Computed values

rhombohedral Bi2Se3 (R-3m), interstitial Cr; DD-RSH-CAM (remark: this charge state isn't settled); distance from the Cr atom to its nearest neighbour, Se (charge +2): 2.66 Å